ZrFeSi (Pnma, #62), no spin by r2SCAN => bulk modulus 180 GPa
Y$_{2}$Pt$_{2}$HgPb$_{2}$ (P$\bar{4}$m2, #115) by r2SCAN => mass per unit volume 11.92 g/cm³, formation energy with respect to competing phases 86 meV/atom, E$_{coh}$ 4.41 eV atom⁻¹, density of states at the Fermi level 0.46 per eV per atom
CaAl$_{2}$P$_{2}$ (P6$_{3}$/mmc, #194) by PBEsol => calculated smallest direct band-gap energy E$_{g}$,dir 1.73 eV
Rb$_{2}$SrMgBi$_{2}$ (Pmc2$_{1}$, #26) by r2SCAN+rVV10 => average volume per atom 36.9 Å³/atom
EuF2 (Fm-3m) by PBE => bulk modulus 66 GPa [experiment: bulk modulus = 64.4 GPa (fluorite, 300 K, adiabatic, ultrasonic pulse)]
Er$_{2}$Cr$_{4}$O$_{15}$ (P$\bar{3}$, #147) by r2SCAN+U (remark: 4f levels left out) => calculated electronic band gap 2.10 eV
MgIn$_{3}$ (P4/mmm, #123) by PBE => magnetic moment per atom 0.00 μB per atom
Pu$_{2}$Mo$_{3}$Si$_{4}$ (P2$_{1}$/c, #14) by r2SCAN => magnetic moment per atom 1.06 μB per atom
TlBiGe$_{3}$Te$_{5}$ (R3m, #160) by r2SCAN+rVV10 => mass per unit volume 7.07 g/cm³, formation energy with respect to competing phases 35 meV/atom, E$_{coh}$ 3.10 eV atom⁻¹
KAs$_{3}$O$_{4}$Cl$_{2}$ (P1, #1) by r2SCANh => E$_{f}$ -1.37 eV atom⁻¹
NbTe$_{3}$Br$_{6}$ (P$\bar{1}$, #2) by r2SCAN+rVV10 => magnetic moment per atom 0.00 μB per atom
Ag3Fe5O9 (Cm) by r2SCAN => magnetic moment per atom 0.29 μB per atom